Calculated properties

theta-Al2O3, Hf replacing Al complexed with Si replacing Al (Hf_Al–Si_Al), charge +1, spin 1/2, on the Al site with 4 O at a mean 1.77 Å and the Al site with 6 O at a mean 1.93 Å, about Cs symmetry, nucleus: O with 3 Al at 1.78 to 1.84 Å, 3.14 Å from the atom with the most spin / HSE06 (remark: this charge is never the stable one) / isotropic ¹⁷O hyperfine coupling a: -100 MHz / axial ¹⁷O hyperfine coupling b (A∥ = a + 2b): -9.71 MHz / quadrupole coupling eQVzz/h of ¹⁷O: 3.49 MHz / field-gradient asymmetry η: 0.19 / net spin on the atom (in its Voronoi cell): 0.082 electrons / net s spin on the atom (in its PAW sphere): 0.011 electrons
HfO2 (Pca21), Si on Hf's site next to Ta on Hf's site, charge -2, spin 1/2, about C1 symmetry, nucleus: O with 3 Hf at 2.09 to 2.25 Å and 1 Ta at 2.21 Å, 2.21 Å from the atom with the most spin / DD-PBE0 on HSE06 geometries (remark: the electron may be partly the host's own) / isotropic ¹⁷O hyperfine coupling a: 0.45 MHz / axial ¹⁷O hyperfine coupling b (A∥ = a + 2b): -3.99 MHz / quadrupole coupling eQVzz/h of ¹⁷O: -1.73 MHz / net spin on the atom (in its Voronoi cell): 0.037 electrons
monoclinic ZrO2 (P2_1/c, monoclinic), Cl replacing O complexed with a F interstitial (Cl_O–F_i), charge -1, spin 1/2, on the O site with 3 Zr at a mean 2.09 Å, about C1 symmetry, nucleus: O with 4 Zr at 2.13 to 2.23 Å, 2.17 Å from the atom with the most spin / r2SCAN on HSE06 geometries (remark: in a test radical the isotropic part was over 25% off the all-electron value) / isotropic ¹⁷O hyperfine coupling a: -1.35 MHz / axial ¹⁷O hyperfine coupling b (A∥ = a + 2b): -2.74 MHz
HfZrO4 (Pc), C on O's site next to F on O's site, polar orthorhombic phase, Hf and Zr in alternate (001) planes, charge 0, spin 1/2, on the O site with 1 Hf and 2 Zr at a mean 2.11 Å and the O site with 2 Hf and 2 Zr at a mean 2.19 Å, about C1 symmetry, nucleus: O with 2 Zr at 2.13 to 2.25 Å and 2 Hf at 2.15 to 2.25 Å, 2.55 Å from the atom with the most spin / DD-PBE0 on HSE06 geometries (remark: this charge is never the stable one) / isotropic ¹⁷O hyperfine coupling a: -28.6 MHz / axial ¹⁷O hyperfine coupling b (A∥ = a + 2b): -9.23 MHz / quadrupole coupling eQVzz/h of ¹⁷O: -1.18 MHz / net spin on the atom (in its Voronoi cell): 0.060 electrons